TiMoSSe3 (P3m1, #156); LDA; computed band gap E_g: 0.00 eV
zinc-blende InP (F-43m); AFQMC; atomisation energy per atom: 3.390 eV/atom; vs measured: cohesive energy 3.48 eV per atom
CN (Pnnm, #58), uniaxial [010] strain of +0.5%; GGA-PBEsol; energy relative to the unstrained structure: 0.221 meV/atom; axial stress under uniaxial loading (tensile positive): 2.295 GPa
GaAl2N3 (P63mc, #186), (0001) biaxial strain, ε = +0.5%; PET-OMat-S (machine-learned potential); V/N: 11.1 Å³/atom
RbTaSe2 (P-6m2, #187); RPA@r²SCAN; formation energy per atom: -1.05 eV/atom
BeMn3Se4 (Cm, #8); GGA-PBEsol; formation energy per atom: -0.39 eV/atom
TiMo7 (Im-3m); r²SCAN+SOC; computed band gap E_g: 0.00 eV
ScPdNi4 (F-43m, #216), uniaxial [110] strain of +3%; SevenNet-0 (machine-learned potential) (remark: without LO-TO splitting); highest-frequency Γ mode without LO–TO splitting: 333 1/cm
Cu2Ga2Se3Te (C2, #5), applied [100]–[010] shear of +3.6%; r²SCAN; energy relative to the unstrained structure: 3.938 meV/atom; shear stress: 1.513 GPa
HfSn2GeO8 (Imm2, #44); r²SCAN; directional harmonic mean hole mass ⟨1/m_h*⟩⁻¹: 1.580 m₀
HfSnPtS6 (P312, #149); rVV10; m_e*: 0.71 m₀
CuInSiS4 (I-4), -1% biaxial strain in the (001) plane; GGA-PBEsol; V/N: 21.0 Å³/atom
MoRuP (P-62m), on the lattice of ZrRuP; PBEsol+DMFT; maximum long-time d-shell magnetic moment in the paramagnetic phase: 0.393 μ_B; largest instantaneous d-shell magnetic moment: 1.859 μ_B; effective mass enhancement: 1.324
TiNb2CN2 (I4/mmm, #139); GGA-PBEsol; electronic DOS in a window of about ±0.2 eV centered on the Fermi energy: 0.385 states/eV per atom; G_H: 167.9 GPa; VRH Young's modulus: 423.5 GPa; c11: 552.2 GPa; c12: 276.5 GPa; c13: 132.7 GPa
CrB4 (Pnnm); r²SCAN; formation energy per atom: -0.27 eV/atom
MnZnCo2Se4 (P-42m, #111); PBEsol+DMFT; maximum long-time d-shell magnetic moment in the paramagnetic phase: 4.654 μ_B; largest instantaneous d-shell magnetic moment: 4.689 μ_B
Sn2Pt2S7Te (Cm, #8); r²SCAN; cell parameter a: 12.52 angstrom; unit-cell edge length b: 7.320 angstrom; unit-cell parameter c: 7.365 angstrom; density: 5.822 g/cm3; mean nearest-neighbor separation: 2.448 angstrom; lattice parameter β (conventional cell): 124.1 degrees
In2AlN3 (P-3m1, #164); GGA-PBEsol; V/N: 11.1 Å³/atom
Mg2PbGePAs3 (P1, #1); PET-OMAD-S (machine-learned potential); B_0: 51 GPa
Ba3Pd3Zn3GaSi2 (Cm, #8); rev-vdW-DF2; computed band gap E_g: 0.00 eV
Ta3In (Pm-3n); LDA; V/N: 17.7 Å³/atom
Zr3Ti3Ga2P (P-62m); HSE; computed band gap E_g: 0.00 eV
HfSiO4 (I41/amd, #141), (001) biaxial strain, ε = +2%; HSE06+BSE; binding energy of the first direct exciton: 1.066 eV; spectral position of the lowest-energy bright exciton: 6.273 eV; real part of the complex refractive index at 589 nm with excitonic effects: 1.983
La3In2 (Immm, #71), (010) biaxial strain, ε = -3.6%; HSEsol+SOC; computed band gap E_g: 0.00 eV
Sr2PtP (Amm2); GGA-PBEsol; bulk resistivity at room temperature: 70.2 uOhm cm
L12 MnNi3, (001) biaxial strain, ε = -1.6%; rSCAN; net magnetization: 1.37 μB/atom; vs measured: unstrained Ni0.75Mn0.25 (Pm-3m): saturation moment per atom 1.02 μB (atomically ordered)
Hf2InGa (Amm2, #38); r²SCAN; density: 11.16 g/cm3; mean nearest-neighbor separation: 2.770 angstrom; cell parameter a: 4.247 angstrom; unit-cell edge length b: 3.357 angstrom; unit-cell parameter c: 11.30 angstrom; mean In-site bond distance (CN = 9): 2.947 angstrom
PdPt2Te3Se3 (R3, #146); HSE (remark: doubtful: it includes the strain energy of another functional's geometry); formation energy per atom: -0.43 eV/atom
Mo2SnS6 (P-3m1, #164), using the Hf2SnS6 cell parameters; rVV10; lowest zone-center optical phonon frequency (negative if imaginary): 16.57 1/cm
SrCaTe2 (P4/mmm, #123); r²SCAN; V/N: 35.3 Å³/atom
RbCsAu4P2 (I-4m2, #119); LDA; formation energy per atom: -0.35 eV/atom
MgCuP (P63mc); r²SCAN; computed band gap E_g: 0.72 eV